Computed values

compound, space group, functional, "electrons per atom (filled shells, Pd 4d)", "band centre from the Fermi level (filled shells, Pd 4d) [eV]", "electrons per atom (filled shells, Se 4p)", "band centre from the Fermi level (filled shells, Se 4p) [eV]"
tetragonal Pd5MgSe, "P4/mmm, #123", DFT-r2SCAN, 9.4, -2.83, 4.2, -5.66